Task: estimate the r2SCAN result for Sc8Te3S (space group I4mm) (remark: doubtful: the cell and its end members may not have kept one structure).
Answer: formation energy referenced to the P4/nmm phases of Sc2S and Sc2Te 47.36 meV atom⁻¹